Compound & Symmetry & Case & Functional & Remark & Result \\
\hline
H$_3$O⁺-assisted cleavage of the Si-N bond in SiH$_2$(NH$_2$)-NHSiH$_3$ (a model cluster for hydrogen-rich silicon nitride or polysilazane) by aqueous HF & - & 3 further explicit waters, etchant at 1 mol/L, its parts already together, associative path & ωB97M-V/C-PCM//B3LYP-D4 & this method missed its lab check & Gibbs free energy of the fourth intermediate (adduct) relative to the separated reactants at 25 °C -88.5 kJ/mol; Gibbs free energy change from the separated reactants to the product complex at 25 °C -120.6 kJ/mol \\
Ru–O bond cleavage in adsorbed RuO on Ru(10$\bar{1}$5), leaving Ru* and O* & - & - & harmonic transition-state theory on RPBE//rev-vdW-DF2 & - & log10 of the rate constant of the forward reaction in s⁻¹ at 200 °C 4.5; log10 of the rate constant of the forward reaction in s⁻¹ at 300 °C 6.0; log10 of the rate constant of the forward reaction in s⁻¹ at 400 °C 7.1; base-10 logarithm of the per-site reverse rate constant in s⁻¹ at 300 °C and unit coverages 5.3 \\
Sn(NMe2)4 adsorbed on bare Mo(110) & - & coverage 0.89 per nm², intact & r²SCAN+rVV10 & this method missed its lab check; at best metastable, as a reacted form is lower in r2SCAN+rVV10 & E$_{slab}$+ads − E$_{slab}$ − E$_{ads}$,free -3.77 eV \\
second transition state in the aqueous cleavage of the Ge-Ge bond of Ge(GeH3)(OH)2-GeH3 (a cluster model of germanium) by HF2⁻ & - & 3 further explicit waters, etchant at 1 mol/L, associative path; at this point: Ge-Ge breaks and H transfer & ωB97M-V/SMD//B3LYP-D4 & - & WBI of the Ge–Ge bond to the leaving group 0.28; IAO charge on the central Ge atom 1.27 e; IAO charge q(Ge) of the leaving atom -0.27 e \\
the reaction cyclo[CH(SiCl3)CHCHCHCH]* → (Cp)* + SiCl3* on Si-terminated NiSi2(111) & - & - & harmonic transition-state theory on optB88-vdW//rev-vdW-DF2 & the same calculation in rev-vdW-DF2 missed its lab check on barriers & log10 of the rate constant of the forward reaction in s⁻¹ at 200 °C -1.5; log10 of the rate constant of the forward reaction in s⁻¹ at 300 °C 1.2; log10 of the rate constant of the forward reaction in s⁻¹ at 400 °C 3.0; base-10 logarithm of the per-site reverse rate constant in s⁻¹ at 300 °C and unit coverages -1.9; log10 of the reactive sticking coefficient at 300 °C -4.7 \\
β-silicon nitride & - & nearest-neighbor Ti$_{\mathrm{Si}}$–H$_{\mathrm{i}}$ pair, charge 0, spin 1/2, about Cs symmetry, nucleus: Si with 4 N at 1.73 to 1.74 Å, 4.64 Å from the atom with the most spin & HSE06 & the isotropic part lacks core polarization & ²⁹Si principal hyperfine coupling constant (smallest in magnitude) -3.83 MHz; intermediate-magnitude principal value of the ²⁹Si hyperfine tensor -3.95 MHz; largest-magnitude principal component of A(²⁹Si) -5.06 MHz \\
an isolated pair of neutral Re and Pb atoms & - & lowest electronic state found, relative to the separate atoms & scalar-relativistic PBE0 & not checked against measurements & two-body interaction energy at 1 Å separation 355.4 eV; two-body interaction energy at 1.1 Å separation 227.9 eV \\
hcp Os bicrystal boundary of symmetric tilt type, GB plane (20$\bar{2}$3), tilt axis [1$\bar{2}$10] & - & - & LAK + Landauer transport & the same calculation in r2SCAN missed its lab check & ASR (area-specific resistance) 0.803 fΩ m²; average reflection probability R 52.5 %; areal Landauer conductance 0.6540 ×10¹⁵ S/m² \\
vacancy-compensated Al-doped Pca2₁ HfO$_2$, Al on 6.25% of cation sites and vacancies on 1.56% of O sites & - & stress-free, one quasi-random Hf30Al2O63 cell, single domain, axis 1 the long one and 3 along the polarization as counted from fluorite & LDA & not checked against measurements & e33 -1.34 C m⁻²; e31 -1.27 C m⁻²; e32 -1.47 C m⁻²; e15 -0.23 C m⁻²; e24 0.91 C m⁻² \\
bare Ta(110) & - & O atom (in CO; bonded to C, and to 3 Ta of the surface) of the adsorbed product of the step Ru(dmbd)(CO)3 → Ru(dmbd)(CO)2* + CO* (dmbd = 2,3-dimethylbutadiene), coverage 0.81 per nm² & RPBE ΔSCF on r²SCAN+rVV10 geometries & not checked against measurements; the product may have lower forms & O 1s binding energy plus the adsorbate-free surface's work function, minus the 1s binding energy of O bonded to C in gas-phase Ru(dmbd)(CO)$_3$ -2.05 eV \\
gas-phase dissociative ionization e⁻ + GeF4(SMe2) → GeF3(SMe2)⁺ + F + 2 e⁻ & - & - & r²SCAN-D4//ωB97X-D3(BJ) & not checked against measurements & thermodynamic threshold (T = 0 K) 11.83 eV \\
the reaction BH2OC(CH3)(CHC(CH3)(O))* → BHOC(CH3)(CHC(CH3)(O))* + H* on Ni(111) & - & - & optB88-vdW//rev-vdW-DF2 & not checked against measurements & energy change of the surface reaction, each species adsorbed on its own -0.50 eV \\
the gas-phase dissociative ionization e⁻ + GaOCl → GaCl⁺ + O + 2 e⁻ & - & - & CCSD(T)//ωB97X-D3(BJ) & not checked against measurements & thermodynamic threshold (T = 0 K) 13.10 eV \\
bixbyite indium(III) oxide & - & Na$_{\mathrm{In}}$ defect, in its lowest form at each charge & r2SCAN & not checked against measurements & lowest principal elastic dipole moment at charge 0 (positive sign: defect expands the lattice) -4.0 eV; P$_2$ (q = 0), elastic dipole tensor eigenvalue with P$_1$ ≤ P$_2$ ≤ P$_3$ (positive for expansion) 2.7 eV; maximum eigenvalue of the elastic dipole tensor P$_{ij}$ for q = 0 (positive = expansive) 8.3 eV \\
gas-phase dissociative electron attachment e⁻ + Te(SiMe3)Cl → Te(SiMe3) + Cl⁻ & - & - & B2GP-PLYP-D3(BJ)//ωB97X-D3(BJ) & not checked against measurements & thermodynamic threshold (T = 0 K) -0.96 eV \\
densified glassy SiO$_2$ & - & reaction Si-O + H2O → Si-OH + H-O of one molecule with one Si-O bond, at one 1.63 Å bond picked as typical, with the attacked Si bonded to 4 O, and the leaving O to 2 Si at an angle of 131° to the bond, before the molecule comes & r²SCAN+rVV10 & the glass is a bond-switching model & Bader charge on Si at the site of attack 3.26 e; atoms-in-molecules (AIM) net charge of the leaving oxygen -1.63 e \\
a-GaZnO (Ga:Zn = 2:1) & - & Zn atom (bonded to 4 O; 3.86 Å from the defect) at interstitial H (charge -1; as H on metal; nearest metals Ga at 1.6 Å, Ga at 2.1 Å, Ga at 2.9 Å, Zn at 3.1 Å and Zn at 3.2 Å) & r2SCAN & not checked against measurements; a learned potential made the glass; usually not the lowest form at this charge; includes a lasting rearrangement of the glass; without the cell's charged background, about 0.2 eV higher per unit of positive charge; with the core hole its sign may differ & initial-state Zn 1s core-level shift (CLS) from the mean Zn binding energy in the defect-free film 0.46 eV; initial-state chemical shift of the Zn 1s XPS binding energy from the same atom's defect-free value -0.01 eV \\
reactant complex of the gas-phase reaction Si(CH3)3(N(CH3)2) + HOSiH2OSiH2OH → Si(CH3)3(OSiH2OSiH2OH) + HN(CH3)2 & - & singlet; path: proton relay through the neighboring OH; second reactant: a molecular model of a pair of neighbouring silanols; surface modeled: silica & r²SCAN-D4//ωB97X-D3(BJ) & not checked against measurements & enthalpy relative to the separated reactants at 298 K -53.1 kJ/mol \\
amorphous In-Ga-Zn oxide (In:Ga:Zn = 2:1:2) & - & O atom (bonded to 2 In and 2 Zn; to 1 In and 2 Zn without the defect; 3.60 Å from the defect) at interstitial H (charge -1; as H on metal; nearest metals Zn at 1.6 Å, Zn at 1.7 Å, Ga at 2.8 Å, Zn at 3.3 Å and Ga at 3.3 Å) & HSE06 on r²SCAN geometries & such values missed their lab check; a learned potential made the glass; usually not the lowest form at this charge; the sign means little, as η is near 1 & oxygen-17 quadrupolar coupling C_Q 3.44 MHz \\
InGaZnO4 & P2/m & Al on Ga's site next to N on O's site, with its cations ordered, in its lowest form at each charge & HSE06 & the pair may not be bound; the supercell may bias an open shell's anisotropy; not checked against measurements & change in defect formation energy at -1.5% volumetric strain under hydrostatic deformation, charge state 0 -20 meV; change in defect formation energy at +1.5% volumetric strain under hydrostatic deformation, charge state 0 17 meV; change in defect formation energy at -2% biaxial strain in the (001) plane for charge state 0 -15 meV; change in defect formation energy at +2% biaxial strain in the (001) plane for charge state 0 36 meV; strain-induced shift in formation energy for charge state q = 0, uniaxial stress along [100], ε = -1% -7 meV; strain-induced shift in formation energy for charge state q = 0, uniaxial stress along [100], ε = +1% 9 meV \\
gaseous Hf(O)H2⁺ & - & doublet, rearranged, cation of: dihydridooxohafnium & ωB97X-D3(BJ) & - & energy of zero-point vibrations 0.493 eV \\
an isolated pair of neutral Fe and Ta atoms & - & lowest electronic state found, head-on collision, by centre-of-mass energy & scalar-relativistic MP2 & not checked against measurements; lacks spin-orbit coupling, which matters here; far from CCSD(T), as second order isn't enough & minimum internuclear distance at a collision energy of 1 eV 1.411 angstrom; minimum internuclear distance at a collision energy of 3 eV 1.387 angstrom; minimum internuclear distance at a collision energy of 10 eV 1.324 angstrom; minimum internuclear distance at a collision energy of 30 eV 1.211 angstrom \\
gas-phase reaction CH2CCO → CH2C + CO & - & - & ωB97M(2)//PBE0-D3(BJ) & not checked against measurements & 298 K enthalpy of reaction 167.0 kJ/mol \\
monoclinic zirconium dioxide & - & nearest-neighbor H$_{\mathrm{i}}$–O$_{\mathrm{i}}$ pair, charge 0, spin 1/2, about C1 symmetry, nucleus: Zr with 7 O at 2.04 to 2.30 Å, 2.22 Å from the atom with the most spin & r²SCAN on HSE06 geometries & this charge is never the stable one & quadrupolar coupling constant of ⁹¹Zr -35.0 MHz; site spin magnetisation (Voronoi-cell integration) -0.011 electrons \\